trigonal Co3CuSn6 (P3m1)
functional: DFT (PBEsol)
formation energy per atom: -0.09 eV atom⁻¹

tetragonal LaPdGa2Al4 (P4/mmm), neutral Vac_{Ga} defect, 32-atom supercell
functional: HSE06 hybrid DFT
near-Fermi-level density of states (DOS, window half-width ≈ 0.4 eV): 0.218 states/eV per atom

orthorhombic MoMnCo6 (Amm2)
functional: DFT (PBEsol)
remark: doubtful
net spin moment: 0.10 Bohr magnetons per atom

hexagonal AuCuGa2O4 (P-6m2), (11-20) slab, 7.5 Å slab
functional: r2SCAN meta-GGA
avg. NN distance rNN: 1.901 Å
z_max − z_min of the slab's atomic positions: 6.072 Å
shortest interatomic distance: 1.831 Å